WSSe in R3m, rhombohedral, 2D form, 4L | RPBE (remark: doubtful) | electron affinity 3.16 eV
(110)-oriented LiAsSe2 surface in C2/m, monoclinic, 5.4 Å slab | PBE | electron affinity 4.69 eV
(110)-oriented diamond cubic Si surface, 13.6-Å-thick slab passivated with hydrogen | r2SCAN | electron affinity 3.67 eV
Sc3Sb5Te12, 2D form | PBE (remark: doubtful) | electron affinity 4.42 eV
CdTeMoO6 in P-42_1m, tetragonal, 2D form, thickness 1 layer | PBE0@PBE | electron affinity 3.86 eV
CsI3 in Pnma, (010) surface, 10.2 Å film | HSE06 | electron affinity 3.53 eV
CrSBr in Pmmn, orthorhombic, 2D form, 2L | LDA | electron affinity 5.75 eV
(010)-oriented InGaAlAs3 surface in Imm2, orthorhombic, 6.2 Å slab | PBEsol | electron affinity 4.85 eV
(110)-oriented Na2PS3 surface in C2/m, monoclinic, 11.1 Å slab | PBE | electron affinity 2.12 eV
zinc-blende SiGe in F-43m, (110) surface, 11.9 Å film, hydrogen-capped | SCAN | electron affinity 3.43 eV
(10-10)-oriented Al5GaN6 surface in P31m, trigonal, 14.1 Å slab | r2SCAN | electron affinity 2.51 eV
(001)-oriented ZnSiO3 surface in C2/m, monoclinic, 5.5 Å slab | PBEsol | electron affinity 4.61 eV
InGaNSb in R3m, (11-20) surface, 7.8 Å film | PBEsol | electron affinity 4.38 eV
(111)-oriented cuprite Cu2O surface, 4.9 Å slab | r2SCAN | electron affinity 4.25 eV; vs experiment: Cu2O (Pn-3m): electron affinity 3.1 eV (approximate value)
(001)-oriented monoclinic HfO2 surface, 10.5 Å slab | SCAN (remark: doubtful: the cells may differ in a second way, such as a distortion that only some of them made, so their differences needn't come from the stated change) | electron affinity 2.93 eV; vs experiment: HfO2 (phase not stated): electron affinity 2.5 eV
In2Al2Se3Te3, neutral antisite Te on the Se sublattice (next to 1 Al and 2 In) in a sheet, 20-atom simulation cell | PBEsol (remark: doubtful) | electron affinity 4.91 eV
(11-20)-oriented AlGaO3 surface in R3c, rhombohedral, 9.7 Å slab | r2SCAN | electron affinity 4.36 eV
ferroelectric LiNbO3 in R3c, (11-20) surface, 5.2 Å film | PBE | electron affinity 2.77 eV; vs experiment: LiNbO3 (R3c): electron affinity 1.5 eV
(11-20)-oriented InGaNAs surface in R3m, rhombohedral, 7.4 Å slab | LDA | electron affinity 4.64 eV
(11-20)-oriented CaAl2PbSi surface in P3m1, trigonal, 6.5 Å slab | PBE+D3(BJ) | electron affinity 3.88 eV
MnSbS2Br in C2/m, (010) surface, 5.7 Å film | PBE | electron affinity 4.40 eV
(0001)-oriented InCu3O2 surface in R-3m, rhombohedral, 6.5 Å slab | PBE+D3 | electron affinity 3.92 eV
W2MoS4Se2, neutral antisite Se on the W sublattice (next to 4 S and 2 Se) in a sheet, 27-atom simulation cell | PBEsol (remark: doubtful) | electron affinity 5.12 eV
NiSnO2, 2D form | PBEsol | electron affinity 4.06 eV
(110)-oriented chalcopyrite AgGaS2 surface in I-42d, tetragonal, 7.9 Å slab | LDA | electron affinity 4.47 eV
(11-20)-oriented Pb3Sn2S2Se3 surface in R-3m, rhombohedral, 6.4 Å slab | PBEsol | electron affinity 4.10 eV
(010)-oriented InAl2P3 surface in Imm2, orthorhombic, 5.9 Å slab | PBE | electron affinity 5.15 eV
(010)-oriented AlBN2 surface in Cm, monoclinic, 5.3 Å slab | optB88-vdW | electron affinity 3.21 eV
wurtzite CdTe in P63mc, (10-10) surface, 4.0 Å film | PBEsol | electron affinity 3.59 eV; vs experiment: CdTe (zinc blende, F-43m): electron affinity 4.3 eV
(110)-oriented B3 AlP surface, 5.8 Å slab | PBE | electron affinity 5.14 eV
(11-20)-oriented ordered Ga0.5Al0.5Sb surface in R3m, rhombohedral, 8.8 Å slab | RPBE | electron affinity 3.86 eV
SrPSe3, 2D form | PBE | electron affinity 3.73 eV